First-principles data

## 2H-WSe₂, Li_W
r2SCAN+rVV10 with HSE06 band edges results
remark: a lower state may be missing
transition level ε(0/-) measured from the VBM: 0.51 eV
transition level ε(0/-) measured down from the CBM: 0.99 eV
transition level ε(-/2-) measured from the VBM: 0.97 eV
transition level ε(-/2-) measured down from the CBM: 0.53 eV

## dissociation step H₂(a) → 2 H(a) over Mo(110) with an adlayer of 2.9 (CH₃)₃CN per nm², 1.75 nm² cell
rev-vdW-DF2 results
H···H distance in the TS, breaking bond: 1.05 Å
modulus of the imaginary harmonic frequency of the transition structure on a rigid slab: 712 1/cm
Bader charge on the adsorbate in the transition state (net): -0.34 e
zero-point energy correction to the forward activation energy: -0.07 eV

## a single Ni adatom on Ni(111) under 1.5% of biaxial compression
RPBE results
remark: not checked against measurements
minimum activation energy for surface diffusion by hopping: 0.091 eV

## Sn at the coincidence interface of Mo(110) with Al-terminated α-Al2O3(0001), substituting on the most open Mo site, one solute atom per 0.77 nm², matched at 11:4 surface cells, rotated by 7.1°, Al2O3 strained by 2.4% and -3.9%
DFT-r2SCAN results
remark: not checked against measurements; an idealized interface, with no sites tried inside the Al2O3; the cell's two interfaces act on each other across the thin layer
E_seg relative to a substitutional site in bulk Mo (negative if bound): -1.09 eV

## amorphous 5:1:3 indium-gallium-zinc oxide, O atom (bonded to 3 In at 2.02 to 2.11 Å), defect-free, quenched sample 2
DFT-r2SCAN results
remark: such values missed their lab check; a learned potential made the glass
¹⁷O quadrupolar coupling constant C_Q: 4.28 MHz
quadrupole asymmetry parameter η: 0.66

## monoclinic HfO₂ [P2₁/c], Ruᵢ, in its lowest form at each charge
DD-r2SCAN results
remark: not checked against measurements
V_rel (q = 0): 11.6 Å³
slope of the defect formation energy versus biaxial strain in the (001) plane (tensile positive) for charge state 0: -244 meV/%
dE_f/dε (uniaxial stress ∥ [100], tensile ε > 0, q = 0): -190 meV/%

## adsorbed SiH₄ + adsorbed I → adsorbed SiH₃ + adsorbed HI on Si-terminated Mo₃Si(110)
rev-vdW-DF2 results
remark: this method missed its lab check
Ea relative to separately adsorbed reactants: 1.64 eV

## bare Al(111) surface, Cl atom (in Cl4Mo; bonded to Mo; one of 2 alike) of the adsorbed product of the step MoCl5 → MoCl4* + Cl*, coverage 0.91 per nm²
r2SCAN on r2SCAN+rVV10 geometries results
remark: the product may have lower forms
Cl Bader charge (ground state): -0.65 e
Bader atomic charge q(Cl) in the core-hole final state, hole charge counted: -0.05 e
screening electrons gained by the adsorbate with the core hole (Bader count, which overstates charge transfer): 0.62
initial-state Cl 2p3/2 CLS range over like atoms (max − min): 0.09 eV

## FeSi-type RuSi [P2₁3], Te_Si
DD-RSH-CAM results
remark: a further charge may be stable; a charge may not be stable; this method missed its lab check
highest thermodynamically stable charge state: 2 e

## TiO₂ in the rutile structure with Ti partially replaced by Ga and Ta (3 and 3, respectively, in 8 formula units), one quasi-random cell, stress-free, space group Imm2, the ideal rutile cell's axes a ≤ b, single domain at 0 K and fixed strain
DFT-PBEsol results
remark: the same calculation in r2SCAN+rVV10 missed its lab check; a very soft mode makes the permittivity uncertain along one axis; the cell is polar, so this may be a frozen ferroelectric's response; its symmetry isn't settled; undoped rutile TiO2 comes out much too soft
smallest principal component of the static permittivity tensor: 33.0
median eigenvalue of the static permittivity tensor εs: 77.0
static relative permittivity εr (maximum principal value): 108

## clean TiN(100) surface, reaction RuO4 → RuO3* + O* at a full inhibitor layer of butanethiol (bound by BuSH → C4H9S* + ½ H2; 5.6 per nm²), less one molecule per cell,, 1.78 nm² cell, gas at 10 Pa
transition-state theory on optB88-vdW//r2SCAN+rVV10 results
remark: not checked against measurements; from a constrained structure, not a true saddle; its electronic state is in doubt; the inhibitors move aside, over an unknown barrier; the reference layer relaxed to a lower form; the top may be a constrained point on the way into the layer; with estimated vibrations
log10 of the rate constant of the reverse reaction in s⁻¹ at 250 °C: -28.1
log10 of the reaction probability per surface collision at 250 °C: -1.3

## amorphous InGaZnO₄, O atom (bonded to 2 In and 1 Ga; 2.73 Å from the defect) at interstitial H (charge -1; as H on metal; nearest metals In at 1.9 Å, In at 2.0 Å, Ga at 3.2 Å, Ga at 3.3 Å and Ga at 3.4 Å)
LAK on r2SCAN geometries results
remark: such values missed their lab check; a learned potential made the glass; usually not the lowest form at this charge; includes a lasting rearrangement of the glass
¹⁷O quadrupolar coupling constant C_Q: 5.51 MHz

## surface reaction N₂H₄(ads) + Cl(ads) → NH₂NH(ads) + HCl(ads) on Cu(111)
optB88-vdW//rev-vdW-DF2 results
remark: the same calculation in rev-vdW-DF2 missed its lab check; a lower minimum lies just before the saddle; the top lies below the separated reactants or products
Ea relative to separately adsorbed reactants: 1.15 eV

## aqueous conversion of [Mo(OH)3(H2O)3]⁺ (distorted octahedral, triplet) to [MoO(OH)(H2O)4]⁺ (octahedral, singlet), balanced by liquid water
ωB97M-V/SMD//B3LYP-D4 with no outer waters results
remark: not checked against measurements
ΔG° at 25 °C: 3.2 kJ/mol

## gaseous InMeI2, name: diiodo(methyl)indium
ωB97M-V//ωB97X-D3(BJ) results
indium 5p content of the orbital containing the added electron in the relaxed negative ion: 29 %
indium 5s content of the orbital containing the added electron in the relaxed negative ion: 29 %
iodine 5p content of the orbital containing the added electron in the relaxed negative ion: 22 %
carbon 2p content of the orbital containing the added electron in the relaxed negative ion: 9 %
residual weight of the relaxed anion's extra-electron orbital after projecting out the occupied free-atom shells: 7 %
root-mean-square radius of the excess electron's orbital at the optimized anion geometry: 2.4 Å

## adlayer of Cp on Si-terminated C49-TiSi2(021) (axes a < c < b), 1.9 nm² cell
RPBE//rev-vdW-DF2 results
remark: not checked against measurements
E_form per adsorbate (mean, 3.7 nm⁻², reference states CH₄(g), H₂(g)): 7.01 eV
E_form per adsorbate (mean, 4.2 nm⁻², reference states CH₄(g), H₂(g)): 7.16 eV
E_form per adsorbate (mean, 4.7 nm⁻², reference states CH₄(g), H₂(g)): 7.42 eV
E_form per adsorbate (mean, 5.3 nm⁻², reference states CH₄(g), H₂(g)): 7.69 eV